According to rev-vdW-DF2//r²SCAN+rVV10, the reaction Ge2H6(g) → GeH3* + GeH3* (dissociative adsorption; GeH3 goes to the Ge atom and GeH3 to the Si atom) at the two atoms of one dimer (bare Si and bare Ge) on Si₀.₇₅Ge₀.₂₅(001)-(2×1) with H background coverage around the reaction site, fully strained to Si (−1.0%) (2.36 nm² cell) (remark: not checked against measurements; one random arrangement of the alloy) has a ΔE_ads before reaction (negative if bound) of -0.56 eV and a reaction energy at the most stable site found, from separated reactants to product of -2.11 eV. According to transition-state theory on r²SCAN+rVV10, the reaction [C4H9S]* + Hf(NMe2)4 → NMe2* + [C4H9S]Hf(NMe2)3 (Hf(NMe2)4 = tetrakis(dimethylamido)hafnium) at a full inhibitor layer of butanethiol (bound by BuSH + OH* → C4H9S* + H2O; 5.2 per nm²), less one molecule per cell, on amorphous InGaZnO₄ surface bearing 6.9 OH groups per nm² (1.16 nm² cell, gas at 10 Pa) (remark: not checked against measurements; from a constrained structure, not a true saddle; one patch of a glass that a learned potential made; the slab has a lower form; with estimated vibrations) has a log10 of the prefactor of the reaction from the adsorbed state in s⁻¹ at 250 °C of 9.9 and a log10 of the first-order rate constant for reaction of the adsorbed species, in s⁻¹, at 250 °C of -4.8. At the r²SCAN+rVV10//rev-vdW-DF2 level, CH₃C(O)CCHC(CCH)CH(CH)CH₂/Ru(101̄5) (remark: the same calculation in rev-vdW-DF2 missed its lab check) shows a formation energy E_f with respect to gaseous CH₄, H₂O and H₂ of 9.29 eV. According to RPBE, Pd-Al divacancy in PdAl (P213) (remark: the same calculation in r2SCAN missed its lab check on diffusion in compounds) has an Em of 0.72 eV and a sum of defect formation energy and migration barrier, stoichiometric crystal at 300 °C of 3.58 eV. At the a mean-field microkinetic model on r²SCAN+rVV10//rev-vdW-DF2 (worse than guessing on published processes) level, ABC-type thermal ALD of RuAl (A = Ru(acac)3, B = Al(CH₃)₃, C = H₂) on RuAl(100) with Al termination (doses: 10 Pa for 2 s then 100 Pa for 10 s then 100 Pa for 10 s, with 5 s purges, acac: acetylacetonate) (remark: this model missed its lab check; the model has no sink for the precursor's carbon, so any that stays limits growth; saturation is unsure, as dense layers rebuild the surface; no growth of RuAl, with solid Al2O3 favoured; that may be false, as this functional puts deposition too far uphill; the co-reactant alone keeps depositing its own metal; not yet steady) shows a net growth per cycle (GPC) of Al at 300 °C of 0.71 atoms/nm² and a net growth per cycle (GPC) of Ru at 300 °C of 0.0055 atoms/nm². At the r²SCAN on r²SCAN+rVV10 geometries level, intact adsorbed acetone on dehydrated a-SiO₂ surface carrying free OH groups (1.4 per nm²) alongside strained, exposed Si atoms (coverage 0.69 per nm²) (remark: one small patch, and a learned potential made the glass; the surface is metastable, as it has a lower form; at best metastable, as a reacted form is lower) shows an E_vac(with adsorbate) − E_vac(without adsorbate) of -1.29 eV. At the r2SCAN level, an O atom (bonded to 3 Ga; 3.96 Å from the defect) at interstitial H (charge +1; as a hydroxyl; nearest metals Ga at 2.4 Å, Ga at 2.5 Å, Ga at 2.6 Å, Ga at 2.6 Å and Ga at 2.7 Å) in amorphous Ga2O3 (remark: not checked against measurements; a learned potential made the glass; without the cell's charged background, about 0.2 eV higher per unit of positive charge; with the core hole its sign may differ) shows an initial-state ΔBE(O 1s) vs. the O mean in the defect-free film of 0.12 eV and an initial-state oxygen 1s core-electron binding energy minus that of the same atom without the defect of 0.02 eV. According to DD-RSH-CAM, interstitial N in diamond cubic Si (Fd-3m) has a d_min(N–Si), q = +1 of 1.70 Å, a d_min(N–Si), q = 0 of 1.72 Å and a d_min(N–Si), q = -1 of 1.64 Å. At the PBEsol on rescaled r²SCAN geometries level, the Al-B pair (Al on Cu's site and interstitial B) in copper (Fm3̄m) (108-site supercell, 2.15 Å apart, sharing 4 host neighbours, B beside 5 Cu) (remark: not checked against measurements; the lone B has another site of nearly the same energy) shows a binding energy of the complex (positive if association is favoured) of -0.299 eV. According to transition-state theory on rev-vdW-DF2//r²SCAN+rVV10 (no better than guessing on published processes), the initial uptake of MoOF4 after the inhibitor bis(dimethylamino)dimethylsilane (100 Pa; a layer with a one-molecule gap in each cell wherever it stays) on bare Mo(110) vs. amorphous Si₃N₄ (4.3 nm⁻² NH₂, 4.3 nm⁻² NH) (precursor at 10 Pa) (remark: this method missed its lab check on sticking probabilities; first steps on ideal surfaces, not a film's selectivity; one patch of a glass that a learned potential made; the slab has a lower form; this approach missed its lab check on selectivity; uptake on Mo(110) is rough) has a log10[uptake rate on Mo(110) / uptake rate on Si₃N₄] at 250 °C of 0.0, a log10[uptake rate on Mo(110) / uptake rate on Si₃N₄] at 400 °C of 0.1 and a log10[uptake rate on Mo(110) / uptake rate on Si₃N₄] at 550 °C of 0.2. According to LAK + Landauer transport, Co substituting for Cu at the (101)[010] symmetric tilt grain boundary in θ-CuAl2 (4.34 solute atoms per nm²) (remark: the same calculation in r2SCAN missed its lab check on pure metals' clean boundaries; a lower structure of the clean boundary exists; may not be converged) has a RA_doped − RA_clean of 0.332 fΩ m², an ASR (area-specific resistance) of 1.01 fΩ m², a 1 − T̄ (T̄ = mean electron transmission probability) of 49.1 % and a Landauer conductance per unit area of 0.4868 ×10¹⁵ S/m². At the LAK on r²SCAN geometries level, an O atom (bonded to 3 In and 2 Zn at 2.00 to 2.45 Å) in amorphous InGaZnO_x (In/Ga/Zn molar ratio 3/2/1) (defect-free, quenched sample 2) (remark: such values missed their lab check; a learned potential made the glass) shows a ¹⁷O quadrupole coupling C_Q (eQV_zz/h) of 0.98 MHz. According to PBE0-D3(BJ)//ωB97X-D3(BJ), the dissociation of an isolated FeF(CO)₂ molecule into Fe(CO)₂ and F⁻ upon capture of a free electron (remark: not checked against measurements; the double hybrid and the other functionals disagree; a ground state's spin is unsure) has a 0 K thermochemical threshold energy of 1.79 eV. According to ωB97M-V//ωB97X-D3(BJ), gaseous GeMe2(NH2)2 (name: diaminodimethylgermane) has a N 2p character of the orbital vacated on vertical ionization of 98 % and an RMS radius of the orbital vacated by vertical ionization of 1.9 Å. According to PBEsol on HSE06 geometries, a P_Si center in beta-trisilicon tetranitride (charge 0, spin 1/2, about C1 symmetry, nucleus: P with 4 N at 1.67 to 1.81 Å, part of the defect and with the most spin) (remark: this charge is never the stable one; the isotropic part lacks core polarization; in a test radical the isotropic part was over 25% off the all-electron value) has an A_iso(³¹P) of 630 MHz and a b(³¹P) (A∥ = a + 2b) of 113 MHz. At the r²SCAN+rVV10 level, an unsupported 8-cation-layer (101) slab cleaved from ferroelectric o-ZrO₂ (Pca21) (polar axis c, with 3 H2O taken up on each face per 37 Å² cell) (remark: not checked against measurements; it may have no barrier to the lower form; only metastable) shows a cation sublattice layer spacing L1–L2 (L1 at the positive face of the polarization P) of 1.658 Å, a cation sublattice layer spacing L2–L3 (L1 at the positive face of the polarization P) of 1.871 Å, a cation sublattice layer spacing L3–L4 (L1 at the positive face of the polarization P) of 1.848 Å, a cation sublattice layer spacing L4–L5 (L1 at the positive face of the polarization P) of 1.846 Å, a cation sublattice layer spacing L5–L6 (L1 at the positive face of the polarization P) of 1.855 Å and a cation sublattice layer spacing L6–L7 (L1 at the positive face of the polarization P) of 1.832 Å. According to PBE0-D3(BJ)//ωB97X-D3(BJ), the gas-phase ion-pair formation e⁻ + BCl2(dmp) → BCl2⁻ + dmp⁺ (rearranged) + e⁻ (dmp: 3-dimethylaminopropyl) (remark: not checked against measurements) has a 0 K thermochemical threshold energy of 9.12 eV. According to rev-vdW-DF2//r²SCAN+rVV10, the reaction Ca* + B(CH3)3(g) → [1 B in Ca's place, with 1 CH3 adsorbed]* + Ca(CH3)2(g) at a top Ca atom (originally bonded to 5 O) on clean CaO(100) (1.37 nm² cell) (remark: not checked against measurements) has a conversion energy ΔE_conv of 4.43 eV. According to r2SCAN, the Cl-for-O substitution in amorphous In-Zn oxide with 1 In to every 3 Zn (charge +1, as a chloride ion, with Cl bonded to Zn at 2.30 Å, Zn at 2.33 Å, Zn at 2.41 Å, In at 2.61 Å) (remark: a learned potential made the glass) has a maximum harmonic wavenumber ν̃_max of the defect atoms, host held fixed of 282 cm^-1 and a Bader effective charge of that Cl of -0.63 e. According to RPBE//rev-vdW-DF2, CH₂NH* dissociation to CH₂N* + H* at the (0001) surface of cobalt has an activation energy from the adsorbed reactant of 0.78 eV and a transition-state level on the energy profile, with the gas-phase reactant as zero of 0.21 eV. According to CCSD(T)//ωB97X-D3(BJ), the CoF₂ + Cl⁺ + 2e⁻ channel in the electron ionization of gas-phase CoF₂Cl (remark: not checked against measurements) has a 0 K thermochemical threshold energy of 14.91 eV. At the transition-state theory on r²SCAN+rVV10 level, the reaction AlMe3 → AlMe2* + Me* (AlMe3 = trimethylaluminium) on amorphous HfO₂ surface bearing 6.7 OH groups per nm² (1.19 nm² cell, gas at 10 Pa) (remark: this method missed its lab check on sticking probabilities; one patch of a glass that a learned potential made; the product can fall back, so it assumes a further step that takes 1 s; with estimated vibrations) shows a log10 of the net rate per site in s⁻¹ at 150 °C, for this reaction in the absence of competing ones of 1.0, a log10 of the net rate per site in s⁻¹ at 250 °C, for this reaction in the absence of competing ones of 0.7, a log10 of the net rate per site in s⁻¹ at 350 °C, for this reaction in the absence of competing ones of -1.3 and a log10 of the net rate per site in s⁻¹ at 450 °C, for this reaction in the absence of competing ones of -3.2. According to CCSD(T) with measured sublimation enthalpies and rev-vdW-DF2's formation energy of the solid, the reaction Rh(CH2CHCH2)(CO)2(g) + Al(CH3)3(g) + 4/3 H2(g) → RhAl(s) + 11/9 CH3CHCH2(g) + 2 CO(g) + 7/3 CH4(g) has a reaction enthalpy ΔH at T = 298 K of -3.38 eV. According to harmonic transition-state theory on optB88-vdW//rev-vdW-DF2, the reaction chain-C6* → 2 CCC* on Si-terminated PtSi(011) (axes b < a < c) (chain-C6: a chain of bare carbon atoms) (remark: the same calculation in rev-vdW-DF2 missed its lab check on barriers; the surface itself rearranges) has a log10(k_rev/s⁻¹) at 300 °C, per site at unit coverages of 7.7.